Computed values

With DFT-LDA, we obtain for Hg substituting for In in Ti6MnIn2 (space group P-62m) (1 in 6) (remark: doubtful: it includes the strain energy of another functional's geometry) a substitution energy E_sub of 0.24 eV.
Calculations on substitutional germanium on the iron site in FePt2Ni (space group P4/mmm, tetragonal) (1 out of 8) with HSE06 hybrid DFT (remark: doubtful: the cell isn't fully relaxed) yield a substitution energy E_sub of 0.04 eV.
With optPBE-vdW, we obtain for substitutional silver on the nickel site (5-fold site) in Sr2MnNi3Ge4 (space group C222, orthorhombic) (1 out of 9) (remark: doubtful: it includes the strain energy of another functional's geometry) a substitution energy E_sub of 0.69 eV.
With r²SCAN-L, we obtain for substitutional gallium on the tin site (next to 2 S and 4 Se) in HfSnSSe3 (space group P2/m, monoclinic) (1 out of 4) (remark: doubtful: it includes the strain energy of another functional's geometry) a substitution energy E_sub of 0.49 eV.